formula & symmetry & theory & net spin moment [Bohr magnetons per atom] \\
\hline
calcium gallium chloride (CaGaCl$_{3}$) & R$\bar{3}$, #148 & vdW-DF3-opt2 & 0.00 \\
RbScZnPo$_{3}$ & Cmcm, #63 & r²SCAN+rVV10 & 0.00 \\